DFT results

crystal & space group & system & method & remark & result \\
\hline
the reaction NH3* + O* → NH2* + OH* on Ru(10-11) & - & - & RPBE//rev-vdW-DF2 & - & energy barrier measured from the isolated adsorbed reactants 1.02 eV \\
molybdenum monophosphide & P-6m2, #187 & freestanding 1.11-nm-thick (0001)-oriented thin film, 7 atomic layers, both faces P-terminated, 300 K, current along [1-100] & RPBE on rescaled r²SCAN geometries & not checked against measurements; very sensitive to the Fermi level & G$_{ball}$/W (ΔE$_{F}$ = -0.2 eV) 7.98 G₀/nm; G$_{ball}$/W (ΔE$_{F}$ = -0.1 eV) 4.81 G₀/nm; G$_{ball}$/W (ΔE$_{F}$ = +0.1 eV) 6.32 G₀/nm; G$_{ball}$/W (ΔE$_{F}$ = +0.2 eV) 8.68 G₀/nm \\